Computed values

| compound | system | theory | remark | ground-state intrinsic atomic orbital charge q_IAO of F [e] |
|---|---|---|---|---|
| interface model of orthorhombic Hf0.5Zr0.5O2(100) on a-SiO2 | added F atom (bonded to 1 Hf at 1.93 Å; 0.6 Å into the amorphous SiO2 from the interface) at an O vacancy with added 2 F (charge +1; spin moment 1 μB; at the interface) in a stack | hybrid DFT (HSE06) | one small model of the interface; the alloy is an ordered stand-in | -0.50 |